Computed values

Compound; Symmetry; Theory; Rigidity modulus [GPa]; Young's modulus [GPa]
Nb12SnSi5C6; P-62m; DFT (r2SCAN); 107; 273
TaW2Mo2; P4/nmm; DFT (r2SCAN); 136; 351
YBO3; R-3c; r²SCAN+rVV10; 59; 157
YCu2ScS4; P2_1/m; DFT (r2SCAN); 36; 95
Ca10(O2)(PO4)6; P-3; DFT (r2SCAN); 50; 127
InGa3As3P; Pmn21; r²SCAN+rVV10; 43; 108
Co3Ni4ZnGa4; P-3m1; DFT (r2SCAN); 57; 154
Sc5BiSb4; P63/mmc; r²SCAN+rVV10; 43; 108
ZnSbAsO6; P42nm; r²SCAN+rVV10; 103; 265
DyMgNi4; F-43m; DFT (r2SCAN); 64; 166
Ca2Ni3O8; C2/m; r²SCAN+U+rVV10; 60; 160
monoclinic BaBiO3; C2/m; DFT (r2SCAN); 46; 123
Ti16N21; C2/m; DFT (r2SCAN); 140; 348
LiY2AgTe4; P2/m; r²SCAN+rVV10; 23; 58
La2AsF2; P-3m1; DFT (r2SCAN); 39; 101
LiLa4Cu3O4Se4; P-42m; DFT (r2SCAN); 39; 100